DFT results

Task: estimate the rev-vdW-DF2 result for the band of the bend of OH bonded to two Zn (mixed with the twist of SiH2 bonded to two O; torsion of OH bonded to Si; the higher in wavenumber of 2 such; one mode per cell) at the reacting site after the step O-SiH2(NEt2)* + H2O → O-SiH2(OH)* + HNEt2 (earlier: SiH2(NEt2)2 binds at O-H and loses NEt2 as HNEt2) on amorphous InGaZnO4 with 6.9 OH per nm² (1.2 nm² cell) (remark: not checked against measurements; one small patch, and a learned potential made the glass; the product may have lower forms).
Answer: infrared intensity (per cell, field normal to the surface) 10 km/mol

Task: estimate the r2SCAN+rVV10 result for the band of the umbrella of SiH3 bonded to Si (one mode per cell) at the reacting site after the step SiH4(g) → SiH3* + H* (at an adatom and the nearest rest atom (bare Si and bare Si)) on clean Si(111)-2 × 2 bearing adatoms (simulation cell of 1.5 nm²) (remark: not checked against measurements; the product may have lower forms).
Answer: infrared intensity (per cell, field normal to the surface) 85 km/mol

Q: What does r2SCAN+rVV10 give for the band of the Hf-N stretch of N bonded to two C and Hf (mixed with the rock of CH3 bonded to N; one mode per cell) at the reacting site before the step N-Hf(NH2)(NMe2)2* + NH3 → N-Hf(NH2)2(NMe2)* + HNMe2 (earlier: Hf(NMe2)4 binds at N-H and loses NMe2 as HNMe2, then NH3 replaces the grafted group's NMe2 with NH2, releasing HNMe2) on (0001) surface of β-Si3N4 bearing 6.0 NH2 and 6.0 NH per square nanometer (simulation cell of 1.5 nm²) (remark: not checked against measurements)?
A: The infrared intensity (per cell, field normal to the surface) is 0.3 km/mol.

Q: What does r2SCAN+rVV10 give for the band of the O-H stretch of hydrogen-bonded OH bonded to Si (one mode per cell) at the reacting site after the step B-O-H* + HfCl4 → B-O-HfCl3* + HCl (earlier: BCl3 binds at O-H and loses Cl as HCl, then H2O replaces the grafted group's Cl with OH, releasing HCl (twice)) on α-cristobalite SiO2(101) with 4.9 single silanols per nm² (1.6 nm² cell) (remark: not checked against measurements; the product may have lower forms)?
A: The infrared intensity (per cell, field normal to the surface) is 210 km/mol.

Q: What does DFT-PBEsol give for the band of the C-H stretch of CH2 bonded to C and three Ru (the higher in wavenumber of 2 such; one mode per cell) at the reacting site before the step Et* + H* → C2H6 (earlier: C2H6 dissociates at a bond to H) on uncovered (0001) face of ruthenium (simulation cell of 1.0 nm²) (remark: not checked against measurements)?
A: The infrared intensity (per cell, field normal to the surface) is 0.8 km/mol.

Q: What does rev-vdW-DF2 give for the band of the O-H stretch of OH bonded to two Al (mixed with the O-H stretch of weakly hydrogen-bonded OH bonded to two Al; one mode per cell) at the reacting site before the step O-H* + (O)2MoF4* → (O)3MoF3* + HF (earlier: MoF6 binds at O-H and loses F as HF, then the grafted group loses F as HF to another O-H) on α-Al2O3(0001) (hydroxylated, bridging OH: 15.3 nm⁻²) (simulation cell of 1.4 nm²) (remark: not checked against measurements)?
A: The infrared intensity (per cell, field normal to the surface) is 3.9 km/mol.

Task: estimate the rev-vdW-DF2 result for the band of the Ge-N stretch of N bonded to two C and Ge (mixed with the motion of the slab's own bonds; the lower in wavenumber of 2 such; one mode per cell) at the reacting site after the step Hf(NEtMe)4 → Hf(NEtMe)3* + NEtMe* on clean p(2×2)-reconstructed Ge(100) surface with asymmetric dimers (simulation cell of 1.3 nm²) (remark: not checked against measurements; the product may have lower forms).
Answer: infrared intensity (per cell, field normal to the surface) 1.2 km/mol

Q: What does DFT-PBEsol give for the band of the in-plane vibration of H bonded to three Rh (the higher in wavenumber of 2 such; one mode per cell) at the reacting site before the step NMe2* + H* → HNMe2 (earlier: HNMe2 dissociates at a bond to H) on bare Rh(111) (1.0 nm² cell) (remark: not checked against measurements)?
A: The infrared intensity (per cell, field normal to the surface) is 0.1 km/mol.